DFT results

| Formula | Space group | Method | Remark | net magnetization [Bohr magnetons per atom] |
|---|---|---|---|---|
| Mg<sub>5</sub>Ta<sub>3</sub>N<sub>8</sub> | R-3m | GGA-PBEsol | - | 0.00 |
| CaGeN2 | I-42d | HSE06+D3 | - | 0.00 |
| forsterite (Mg2SiO4) | Pnma | GGA-PBEsol | - | 0.00 |
| Cu<sub>7</sub>Cd<sub>4</sub>Ge | P-1 | r²SCAN | - | 0.00 |
| KAgIn | Cmcm | r²SCAN | - | 0.00 |
| BaSrNb<sub>4</sub>N<sub>8</sub> | P-31m | r²SCAN | - | 0.00 |
| Y<sub>2</sub>Cu<sub>2</sub>Zn | Immm | r²SCAN | the magnetic order is undecided | 0.07 |
| Er<sub>3</sub>Rh<sub>2</sub>In<sub>3</sub> | P-62m | r²SCAN | 4f moments left out | 0.00 |